First-principles data

Within DFT-PBEsol, BaCuSb [P-6m2] is found to have a C44 of 27.63 GPa, a Hill-averaged Poisson ratio of 0.246, a vL (polycrystal) of 3.795 km s⁻¹, a transverse acoustic velocity vT in polycrystalline form of 2.204 km s⁻¹ and a ΘD (elastic) of 239.7 K.
AgGaGeSe4 [I-4] was studied in DFT-PBEsol, where its heat of formation equals -0.4 eV/atom.
Within BLYP, AgPt4Ti5 [Pmmm] is found to have a DOS near EF (about ±0.4 eV) of 1.073 states/eV per atom.
Mg2CdZnSe4 [P-4m2] (+2% biaxial strain in the (110) plane) was studied in DFT-r2SCAN, where its cell volume per atom equals 26 Å³/atom.
Within DFT-r2SCAN, BaH6IrNa [F-43m] (remark: without LO-TO splitting) is found to have a highest phonon wavenumber at q = 0 (without LO–TO splitting) of 2040 cm-1.
Within mBEEF, MgPd3Sc2 [P4/mmm] (+3.6% [110] uniaxial strain, lateral dimensions fixed) is found to have a ΔE vs. the undeformed cell of 11.63 meV per atom and a uniaxial normal stress (compression negative) of 6.106 GPa.
Within DFT-r2SCAN, La2PdSi3 [Pmm2] (+3% (001) biaxial strain, out-of-plane dimension fixed) is found to have a lowest zone-centre optic mode frequency (negative when imaginary) of 77.93 cm-1.
Ge7Pb2Si3 [P3m1] was studied in HISS, where its DOS near EF (about ±0.4 eV) equals 0.081 states/eV per atom.